DFT results

compound	case	method	remark	molecular adsorption energy (negative if bound) [eV]
amorphous SiO2 with 4.1 Si-CH3 per nm²	Mo(CO)6 adsorbed, 1.45 nm² cell	r2SCAN+rVV10	not checked against measurements; one patch of a glass that a learned potential made; the slab may have a lower form	-0.55